| Formula | Space group | Case | Theory | Remark | Result |
|---|---|---|---|---|---|
| hexagonal Ti3Sn | - | platinum-on-tin substitution (Pt(Sn)), substitution level 1/6 | r2SCAN+D3(BJ)+SOC | - | electronic density of states near the Fermi level (within about 0.4 eV) 1.076 states/eV per atom |
| In4GaAlSb6 | Pmm2 | cadmium-on-indium substitution (Cd(In)) (site 2 of 4), substitution level 1/8 | r2SCAN+rVV10 | - | electronic density of states near the Fermi level (within about 0.4 eV) 0.386 states/eV per atom |
| beta-diplatinum silicide | - | germanium-on-silicon substitution (Ge(Si)) (site 1 of 2), dopant: Ge, 5.56% | hybrid DFT (HSE06) | - | electronic density of states near the Fermi level (within about 0.4 eV) 0.154 states/eV per atom |
| Zr6IrBi2 | P-62m | - | TM | - | electronic density of states near the Fermi level (within about 0.4 eV) 0.797 states/eV per atom |
| HfZr3P4 | Pm-3m | - | mBEEF | - | electronic density of states near the Fermi level (within about 0.4 eV) 0.445 states/eV per atom |
| CaLa2Ir | R3m | strontium-on-lanthanum substitution (Sr(La)) (site 1 of 2), substitution level 1/14 | LAK | - | electronic density of states near the Fermi level (within about 0.4 eV) 0.895 states/eV per atom |
| PuRu2 | Fd-3m | - | vdW-DF2 | doubtful | electronic density of states near the Fermi level (within about 0.4 eV) 2.177 states/eV per atom; spin polarization around the Fermi energy 60.53 %; largest local magnetic moment (spin contribution) 4.836 Bohr magnetons |
| Rh5Al | Cmmm | indium-on-aluminum substitution (In(Al)), substitution level 1/6 | DFT (PBEsol) | - | electronic density of states near the Fermi level (within about 0.4 eV) 1.145 states/eV per atom |
| TaCo2Al5 | I4/mmm | neutral Ta vacancy, 40-atom cell | DFT (LDA) | - | electronic density of states near the Fermi level (within about 0.4 eV) 0.365 states/eV per atom |
| VW3 | Immm | - | DFT (PBEsol) | doubtful: the average over energy may be far from the value at the Fermi level itself, and can even change the other way | electronic density of states near the Fermi level (within about 0.4 eV) 0.455 states/eV per atom |
| CaZnSi | P63/mmc | nickel-on-zinc substitution (Ni(Zn)), substitution level 1/8 | BEEF-vdW | - | electronic density of states near the Fermi level (within about 0.4 eV) 0.354 states/eV per atom |
| Mg3ZrIr4 | P4/mmm | neutral vacant zirconium site (Va(Zr)), 32-atom simulation cell | HISS | - | electronic density of states near the Fermi level (within about 0.4 eV) 0.311 states/eV per atom |
| PdCuSn2 | P-3m1 | - | DFT (r2SCAN) | - | electronic density of states near the Fermi level (within about 0.4 eV) 0.319 states/eV per atom |
| MoSi7C8 | P3m1 | boron-on-carbon substitution (B(C)) (site 2 of 8), dopant: B, 12.5% | hybrid DFT (HSE06) | - | electronic density of states near the Fermi level (within about 0.4 eV) 0.110 states/eV per atom |
| L12 VIr3 | - | copper-on-vanadium substitution (Cu(V)), substitution level 1/8 | HSEsol | - | electronic density of states near the Fermi level (within about 0.4 eV) 0.439 states/eV per atom |
| MoN | P63/mmc | - | PBEsol+SOC | - | electronic density of states near the Fermi level (within about 0.4 eV) 0.433 states/eV per atom |